PBEsol run on clean (100) face of silicon with p(2×2)-ordered buckled dimers, band of the rock of CH3 bonded to Si (mixed with the antisymmetric Si-C stretch of CH3 bonded to Si; the 3rd highest in wavenumber of 3 such; 3 modes per cell) at the reacting site after the step SiMe3Cl → SiMe3* + Cl*, 1.2 nm² supercell (remark: not checked against measurements; the product may have lower forms; rough, from few k-points) finished: total in-plane IR intensity per cell (both components added) = 37 km/mol
r2SCAN+rVV10 run on α-cristobalite SiO2(101) slab bearing 4.9 single silanols (≡Si-OH) per square nanometer of surface, band of the O-H stretch of weakly hydrogen-bonded OH bonded to Si (one mode per cell) at the reacting site before the step O-H* + SiH2I2 → O-SiH2I* + HI, 1.6 nm² supercell (remark: not checked against measurements) finished: out-of-plane IR intensity per cell = 18 km/mol